DFT results

| formula | symmetry | system | method | result |
|---|---|---|---|---|
| strained H₃CO-Si(NH)-O-Si(O)-OCH₃ dimer (ε = +2%) | - | - | VASP (PBE, initial state) | N 1s shift -0.91 eV; Si 2p shift of the right atom 0.81 eV |
| K₄Mo₃O₁₂H₂ | P1 | - | DD-r2SCANH with spin-orbit coupling | excess of the least direct gap over the band gap by DD-r2SCANH 0.04 eV |
| Cd₂OCl₂ | P3̄m1 | (011̄3) face | r2SCAN+rVV10 | surface energy 0.22 J/m2 |
| rubidium actinium titanium oxide RbAcTiO₄ | P2₁/c | - | r2SCAN meta-GGA | density 6.00 g/cm³; energy above competing phases 8 meV/atom; cohesive energy 6.13 eV/atom |